{"formula": "Ta2Zr2In2AlGa", "sg": "P4mm", "case": "2 + 2 superlattice", "xc": "WC", "calculated band gap [eV]": 0.00}
{"formula": "Ti2Sb", "sg": "P63/mmc", "xc": "DFT-r2SCAN", "calculated band gap [eV]": 0.00}